At the r2SCAN+rVV10 level, NaZr2AsTe2 [R-3m] shows a ΔHf of -1.2 eV per atom.